{"compound": "Na2Li4AcScP4", "space_group": "C2/m", "method": "HSE06", "avg. distance from Ac to its 6 NNs [Å]": 3.053, "avg. distance from Sc to its 6 NNs [Å]": 2.919}